Computed values

polar orthorhombic (Pca21) HfO2 with La on 6.25% of the cation sites and compensating vacancies on 1.56% of the O sites, clamped to the polar phase's (111) plane at -2% biaxial strain, in its own lowest orientation, one quasi-random Hf30La2O63 cell by HSE06 on r²SCAN+rVV10 geometries (remark: not checked against measurements) -> ΔE_HOMO relative to the polar Pca2_1 film, aligned at the anions -0.01 eV, anion-aligned conduction band edge, with the polar Pca21 film's conduction band edge as zero 0.17 eV